[r²SCAN] orthorhombic MnFe2Pt2Pd7 (#25): net magnetic moment = 1.17 μB per atom
[rSCAN] cubic VGa3 (#223), at 15 GPa (remark: not the ground state): net magnetic moment = 0.63 μB per atom
[GGA-PBE] monoclinic Sb2RuAlO6 (#12), at 12 GPa: net magnetic moment = 0.06 μB per atom
[DFT-LDA] Cu2Mn2AsSb (P4mm), -2.4% uniaxial strain along [001] (remark: not the ground state): net magnetic moment = 1.27 μB per atom